{"compound": "gas-phase proton-transfer reaction Al(C2H5)(OH)2 + H2O → Al(OH)3 + C2H6", "method": "transition-state theory with Eckart tunneling on r2SCAN-D4//ωB97X-D3(BJ)", "remark": "the same calculation in ωB97M-V missed its lab check on rates", "decadic logarithm of the reaction rate constant in cm³ per molecule per second at 100 °C in the high-pressure limit": -10.7, "decadic logarithm of the reaction rate constant in cm³ per molecule per second at 200 °C in the high-pressure limit": -11.2, "decadic logarithm of the reaction rate constant in cm³ per molecule per second at 300 °C in the high-pressure limit": -11.5, "decadic logarithm of the reaction rate constant in cm³ per molecule per second at 400 °C in the high-pressure limit": -11.7}
{"compound": "the gas-phase abstraction Pt(CH3)2(cod) + O → Pt(CH2)(CH3)(cod) + OH", "system": "cod: 1,5-cyclooctadiene", "method": "transition-state theory with Eckart tunneling on r2SCAN-D4//ωB97X-D3(BJ)", "remark": "not checked against measurements", "decadic logarithm of the reaction rate constant in cm³ per molecule per second at 100 °C in the high-pressure limit": -9.2, "decadic logarithm of the reaction rate constant in cm³ per molecule per second at 200 °C in the high-pressure limit": -9.2, "decadic logarithm of the reaction rate constant in cm³ per molecule per second at 300 °C in the high-pressure limit": -9.2, "decadic logarithm of the reaction rate constant in cm³ per molecule per second at 400 °C in the high-pressure limit": -9.2}
{"compound": "gas-phase abstraction W((CH3)3CN)2(N(CH3)2)2 + H → W(CH3C(CH2)(CH3)N)((CH3)3CN)(N(CH3)2)2 + H2", "method": "transition-state theory with Eckart tunneling on PBE0-D3(BJ)//ωB97X-D3(BJ)", "remark": "not checked against measurements", "decadic logarithm of the reaction rate constant in cm³ per molecule per second at 100 °C in the high-pressure limit": -14.0, "decadic logarithm of the reaction rate constant in cm³ per molecule per second at 200 °C in the high-pressure limit": -13.2, "decadic logarithm of the reaction rate constant in cm³ per molecule per second at 300 °C in the high-pressure limit": -12.6, "decadic logarithm of the reaction rate constant in cm³ per molecule per second at 400 °C in the high-pressure limit": -12.2}
{"compound": "gas-phase ligand exchange Hf(N(CH3)2)3Cp + Al(CH3)3 → Hf(N(CH3)2)2(CH3)Cp + Al(N(CH3)2)(CH3)2", "method": "transition-state theory with Eckart tunneling on ωB97M-V//ωB97X-D3(BJ)", "remark": "not checked against measurements; part of the path wasn't followed, so the barrier may be higher; overstated, as the saddle lies below the reactants", "decadic logarithm of the reaction rate constant in cm³ per molecule per second at 100 °C in the high-pressure limit": -14.0, "decadic logarithm of the reaction rate constant in cm³ per molecule per second at 200 °C in the high-pressure limit": -14.5, "decadic logarithm of the reaction rate constant in cm³ per molecule per second at 300 °C in the high-pressure limit": -14.7, "decadic logarithm of the reaction rate constant in cm³ per molecule per second at 400 °C in the high-pressure limit": -14.9}
{"compound": "gas-phase insertion Si(CH3)3(N(CH3)2) + SiHCl → CH3N(CH3)Si(CH3)2SiHClCH3", "method": "transition-state theory with Eckart tunneling on CCSD(T)//ωB97X-D3(BJ)", "remark": "the same calculation in ωB97M-V missed its lab check on rates; may be far slower at low pressure", "decadic logarithm of the reaction rate constant in cm³ per molecule per second at 100 °C in the high-pressure limit": -24.4, "decadic logarithm of the reaction rate constant in cm³ per molecule per second at 200 °C in the high-pressure limit": -22.6, "decadic logarithm of the reaction rate constant in cm³ per molecule per second at 300 °C in the high-pressure limit": -21.4, "decadic logarithm of the reaction rate constant in cm³ per molecule per second at 400 °C in the high-pressure limit": -20.6}
{"compound": "abstraction AlCl3(g) + GeH3(g) → AlCl2(g) + GeH3Cl(g)", "method": "transition-state theory with Eckart tunneling on PBE0-D3(BJ)//ωB97X-D3(BJ)", "decadic logarithm of the reaction rate constant in cm³ per molecule per second at 100 °C in the high-pressure limit": -20.1, "decadic logarithm of the reaction rate constant in cm³ per molecule per second at 200 °C in the high-pressure limit": -18.5, "decadic logarithm of the reaction rate constant in cm³ per molecule per second at 300 °C in the high-pressure limit": -17.4, "decadic logarithm of the reaction rate constant in cm³ per molecule per second at 400 °C in the high-pressure limit": -16.6}
{"compound": "gas-phase proton-transfer reaction SiCl(OH)3 + H2O → Si(OH)4 + HCl", "method": "transition-state theory with Eckart tunneling on CCSD(T)//ωB97X-D3(BJ)", "remark": "the same calculation in ωB97M-V missed its lab check on rates; part of the path wasn't followed, so the barrier may be higher", "decadic logarithm of the reaction rate constant in cm³ per molecule per second at 100 °C in the high-pressure limit": -22.5, "decadic logarithm of the reaction rate constant in cm³ per molecule per second at 200 °C in the high-pressure limit": -20.7, "decadic logarithm of the reaction rate constant in cm³ per molecule per second at 300 °C in the high-pressure limit": -19.6, "decadic logarithm of the reaction rate constant in cm³ per molecule per second at 400 °C in the high-pressure limit": -18.7}
{"compound": "the gas-phase protolysis Sc(Me-amd)Cp2 + CH3OH → Sc(Me-amd)(CH3O)Cp + CpH", "system": "Me-amd: N,N'-dimethylacetamidinate", "method": "transition-state theory with Eckart tunneling on ωB97M-V//ωB97X-D3(BJ)", "remark": "this method missed its lab check on rates", "decadic logarithm of the reaction rate constant in cm³ per molecule per second at 100 °C in the high-pressure limit": -21.2, "decadic logarithm of the reaction rate constant in cm³ per molecule per second at 200 °C in the high-pressure limit": -20.0, "decadic logarithm of the reaction rate constant in cm³ per molecule per second at 300 °C in the high-pressure limit": -19.1, "decadic logarithm of the reaction rate constant in cm³ per molecule per second at 400 °C in the high-pressure limit": -18.5}
{"compound": "gas-phase protolysis TaH2Cp2I + HI → TaHCp2I2 + H2", "method": "transition-state theory with Eckart tunneling on r2SCAN-D4//ωB97X-D3(BJ)", "remark": "the same calculation in ωB97M-V missed its lab check on rates", "decadic logarithm of the reaction rate constant in cm³ per molecule per second at 100 °C in the high-pressure limit": -16.6, "decadic logarithm of the reaction rate constant in cm³ per molecule per second at 200 °C in the high-pressure limit": -15.8, "decadic logarithm of the reaction rate constant in cm³ per molecule per second at 300 °C in the high-pressure limit": -15.3, "decadic logarithm of the reaction rate constant in cm³ per molecule per second at 400 °C in the high-pressure limit": -14.9}
{"compound": "gas-phase reaction MoCp2 + Si(OH)(CH3)(OSiH3)2 → MoH(OSi(CH3)(OSiH3)2)Cp2", "system": "second reactant: a molecular model of a silanol beside a methyl; surface modeled: a low-k organosilicate", "method": "transition-state theory with Eckart tunneling on ωB97M-V//ωB97X-D3(BJ)", "remark": "not checked against measurements; needs a change of spin, so may be far slower; another path, which needs no crossing of spins, may set the rate", "log10 of the high-pressure-limit rate constant (cm³ molecule⁻¹ s⁻¹) for the singlet pathway at 100 °C": -21.2, "log10 of the high-pressure-limit rate constant (cm³ molecule⁻¹ s⁻¹) for the singlet pathway at 200 °C": -20.4, "log10 of the high-pressure-limit rate constant (cm³ molecule⁻¹ s⁻¹) for the singlet pathway at 300 °C": -19.9, "log10 of the high-pressure-limit rate constant (cm³ molecule⁻¹ s⁻¹) for the singlet pathway at 400 °C": -19.5}
{"compound": "gas-phase proton-transfer reaction TaF5 + CH3CH2OH → Ta(CH3CH2O)F4 + HF", "method": "transition-state theory with Eckart tunneling on ωB97M-V//ωB97X-D3(BJ)", "remark": "this method missed its lab check on rates; overstated, as the saddle lies below the reactants", "decadic logarithm of the reaction rate constant in cm³ per molecule per second at 100 °C in the high-pressure limit": -12.9, "decadic logarithm of the reaction rate constant in cm³ per molecule per second at 200 °C in the high-pressure limit": -13.2, "decadic logarithm of the reaction rate constant in cm³ per molecule per second at 300 °C in the high-pressure limit": -13.4, "decadic logarithm of the reaction rate constant in cm³ per molecule per second at 400 °C in the high-pressure limit": -13.6}
{"compound": "the gas-phase protolysis SiH2(N(CH3)2)(OCH3) + CH3OH → SiH(N(CH3)2)(OCH3)2 + H2", "method": "transition-state theory with Eckart tunneling on PW6B95-D3(BJ)//ωB97X-D3(BJ)", "remark": "the same calculation in ωB97M-V missed its lab check on rates", "decadic logarithm of the reaction rate constant in cm³ per molecule per second at 100 °C in the high-pressure limit": -29.1, "decadic logarithm of the reaction rate constant in cm³ per molecule per second at 200 °C in the high-pressure limit": -26.2, "decadic logarithm of the reaction rate constant in cm³ per molecule per second at 300 °C in the high-pressure limit": -24.2, "decadic logarithm of the reaction rate constant in cm³ per molecule per second at 400 °C in the high-pressure limit": -22.8}
{"compound": "gas-phase oxidative addition WCp2 + PH3 → WH(PH2)Cp2", "method": "transition-state theory with Eckart tunneling on ωB97M-V//ωB97X-D3(BJ)", "remark": "this method missed its lab check on rates; needs a change of spin, so may be far slower; may be far slower at low pressure; a path in another spin may be far faster; strong spin-orbit coupling is left out", "log10(k∞/cm³ molecule⁻¹ s⁻¹) at 100 °C on the triplet surface": -28.8, "log10(k∞/cm³ molecule⁻¹ s⁻¹) at 200 °C on the triplet surface": -25.4, "log10(k∞/cm³ molecule⁻¹ s⁻¹) at 300 °C on the triplet surface": -23.2, "log10(k∞/cm³ molecule⁻¹ s⁻¹) at 400 °C on the triplet surface": -21.5}
{"compound": "gas-phase protolysis Rh(C2H4)2(acac) + PH3 → Rh(C2H4)2(PH2) + Hacac", "system": "Hacac: acetylacetone (enol), acac: acetylacetonate", "method": "transition-state theory with Eckart tunneling on PBE0-D3(BJ)//ωB97X-D3(BJ)", "remark": "the same calculation in ωB97M-V missed its lab check on rates", "decadic logarithm of the reaction rate constant in cm³ per molecule per second at 100 °C in the high-pressure limit": -21.5, "decadic logarithm of the reaction rate constant in cm³ per molecule per second at 200 °C in the high-pressure limit": -19.7, "decadic logarithm of the reaction rate constant in cm³ per molecule per second at 300 °C in the high-pressure limit": -18.5, "decadic logarithm of the reaction rate constant in cm³ per molecule per second at 400 °C in the high-pressure limit": -17.6}
{"compound": "gas-phase abstraction pathway from Zn(C2H5)2 + O to Zn(C2H4)(C2H5) + OH", "method": "transition-state theory with Eckart tunneling on ωB97M-V//ωB97X-D3(BJ)", "remark": "in ωB97M-V at 300 °C it's limited by collisions, so only an upper bound; overstated, as the saddle lies below the reactants; the pair may be trapped as a complex", "decadic logarithm of the reaction rate constant in cm³ per molecule per second at 100 °C in the high-pressure limit": -9.2, "decadic logarithm of the reaction rate constant in cm³ per molecule per second at 200 °C in the high-pressure limit": -9.2, "decadic logarithm of the reaction rate constant in cm³ per molecule per second at 300 °C in the high-pressure limit": -9.1, "decadic logarithm of the reaction rate constant in cm³ per molecule per second at 400 °C in the high-pressure limit": -9.1}
{"compound": "gas-phase protolysis Ir(CH2CHCHCH2)Cp + HCl → Ir(CH2CHCHCH2)Cl + CpH", "method": "transition-state theory with Eckart tunneling on ωB97M-V//ωB97X-D3(BJ)", "remark": "this method missed its lab check on rates", "decadic logarithm of the reaction rate constant in cm³ per molecule per second at 100 °C in the high-pressure limit": -30.3, "decadic logarithm of the reaction rate constant in cm³ per molecule per second at 200 °C in the high-pressure limit": -26.6, "decadic logarithm of the reaction rate constant in cm³ per molecule per second at 300 °C in the high-pressure limit": -24.1, "decadic logarithm of the reaction rate constant in cm³ per molecule per second at 400 °C in the high-pressure limit": -22.4}